{"formula": "Al4RhPd", "sg": "P4/nmm", "case": "2 + 2 superlattice", "xc": "r2SCAN meta-GGA", "ρ [g/cm³]": 5.226, "mean NN distance [Å]": 2.532, "lattice constant a [Å]": 4.143, "c [Å]": 11.74, "average distance between Pd and its 8 nearest neighbours [Å]": 2.553, "average distance between Rh and its 8 nearest neighbours [Å]": 2.525}
{"formula": "RhCoCr4", "sg": "F-43m", "case": "1 + 1 superlattice", "xc": "r2SCAN meta-GGA", "enthalpy of formation [eV/atom]": 0.4}
{"formula": "Zr2NbVC2N2", "sg": "P2/m", "case": "2 + 2 superlattice", "xc": "SevenNet-0 (machine-learned potential)", "G_VRH [GPa]": 103.9, "Hill Young's modulus E_H [GPa]": 275.0, "Hill-averaged Poisson ratio": 0.323, "speed of sound (longitudinal, polycrystalline) [km/s]": 7.590, "polycrystalline shear wave velocity [km/s]": 3.883, "θ_D^el [K]": 575.6}
{"formula": "A15 Mo3Ge", "sg": "Pm-3n", "xc": "HSE06 hybrid DFT", "atomic volume [Å3/atom]": 15}